Simulation summary

triclinic C14H15NO2S (space group #2)
functional: r2SCAN+rVV10
electron DOS effective mass: 8.3 m_e
conduction band effective density of states Nc at 300 K: 6.1e+20 cm⁻³
energy separation between the two lowest conduction bands: 0.01 eV
effective hole mass: 9.7 m_e
valence-band density-of-states effective mass: 12 m_e
valence band effective density of states Nv at 300 K: 1.1e+21 cm⁻³